Computed values

PET-OMat-S (machine-learned potential) run on MnBiS2 (C2/m) finished: atomic volume = 20.9 Å3/atom
PET-OMAD-S+D3(BJ) (machine-learned potential) run on Li8Ba2Bi3Sb (Pm) finished: atomic volume = 23.2 Å3/atom
rev-vdW-DF2 run on Ta4SeS (Imma) finished: atomic volume = 18.2 Å3/atom
MACE-MPA-0 (machine-learned potential) run on Ta2TiO6 (Cm) finished: atomic volume = 11.7 Å3/atom